First-principles data

HSE06 predicts that the (001) face of ZrNi$_{4}$P$_{2}$ (No. 136) (5.3 Å film) has a theoretical band gap of 0.00 eV.

PBEsol predicts that a Ga-for-Al substitution in Ta$_{4}$NiAl (No. 124) (1 in 4) has a substitution energy of -0.47 eV.

PBEsol gives VIr8 (I4/mmm) a volume of 13.9 Å³/atom.

r2SCAN predicts that the (101) face of MnFe$_{2}$F$_{8}$ (No. 121) (4.3 Å film) (remark: not the ground state) has a mean distance to the nearest neighbour of 1.858 Å, a distance between the film's outermost nuclei of 4.781 Å and a shortest distance between two atoms of 1.758 Å.

rVV10 predicts that a neutral W-on-S antisite (site 1 of 5) in WMo2S5Te (P3m1) (63-atom cell, from the pure elements) has a formation energy of 5.68 eV.

PET-OMat-S (machine-learned potential) gives a neutral vacant Mg site in Mg$_{3}$Hf$_{3}$Zr (No. 176) (28-atom cell, from the pure elements) a formation energy of 1.55 eV.

LDA predicts that the (11$\bar{2}$0) face of MgPbSnSe$_{3}$ (No. 156) (6.2 Å film) has an ionization energy of 4.69 eV.

r2SCAN gives Nb$_{4}$CoNi$_{5}$Al$_{2}$ (No. 38) a volume of 13.2 Å³/atom.

r2SCAN+D3(BJ)-ATM gives a Sn-for-Se substitution (site 1 of 2) in β-selenium(IV) oxide (No. 26) (1 in 16) a substitution energy of -2.25 eV.

HSE06 gives the (100) surface of ZnVO3 (Pnma) (5.1 Å film) an ionization energy of 6.12 eV.

WC predicts that Cd substituting for Zn in Cu4Zn3 (R-3) (1 in 12) has a density of states within about 0.4 eV of the Fermi level of 0.271 states/eV per atom.

PBEsol gives the (100) face of Nb$_{2}$NiGe$_{2}$ (No. 12) (12.8 Å film) a work function of 4.25 eV.

PET-OMat-S (machine-learned potential) predicts that W$_{2}$Mo$_{2}$Co (No. 8) has a shear modulus (Hill average) of 84.73 GPa, a Young's modulus (Hill average) of 227.1 GPa, a Poisson's ratio (Hill average) of 0.340, a longitudinal speed of sound in a polycrystal of 5.071 km/s, a transverse speed of sound in a polycrystal of 2.495 km/s and an elastic Debye temperature of 337.5 K.

HISS gives RbAu$_{2}$PSe$_{4}$ (No. 23) a theoretical smallest direct gap of 2.580 eV.

PET-OMAD-S (machine-learned potential) gives a neutral vacant Y site (site 1 of 2) in CaY$_{2}$HfAs$_{4}$ (No. 10) (32-atom cell, from the pure elements) a formation energy of 5.57 eV.

HSE06 predicts that the (001) face of Hf$_{3}$Nb$_{2}$C$_{3}$N$_{2}$ (No. 139) (11.3 Å film) (remark: doubtful: it includes the strain energy of another functional's geometry) has a surface energy of 2.27 J/m2.

vdW-DF3-opt1 predicts that the (001) face of Ti$_{3}$Rh (No. 63) (4.4 Å film) has a work function of 4.18 eV.

PBEsol predicts that the (010) face of SrGaTaO$_{5}$ (No. 15) (9.2 Å film) has an electron affinity of 4.27 eV.

HSE06 predicts that the (100) face of Cs$_{2}$PbF$_{2}$Cl$_{2}$ (No. 139) (12.2 Å film) has a surface energy of 0.18 J/m2.

HSE06 gives a neutral Pt-on-Al antisite defect (next to 6 Al and 6 Cu) in PtCu$_{3}$Al$_{3}$ (No. 160) (28-atom cell, from the pure elements) (remark: doubtful: it includes the strain energy of another functional's geometry) a formation energy of -1.43 eV.

PBEsol predicts that the (110) face of Ti$_{3}$RhPt$_{2}$ (No. 123) (8.0 Å film) has a surface energy of 2.37 J/m2.

r2SCAN+D3(BJ) predicts that a neutral Zn-on-Rh antisite in TaRhZn2 (P4mm) (32-atom cell) has a density of states within about 0.4 eV of the Fermi level of 0.445 states/eV per atom.

PBEsol predicts that a neutral Au-on-Zn antisite defect in RuAuZn$_{2}$ (No. 123) (32-atom cell, from the pure elements) has a formation energy of 1.29 eV.

r2SCAN+rVV10 gives the (110) surface of V5Mo3 (P4/mmm) (8.5 Å film) a surface energy of 3.03 J/m2.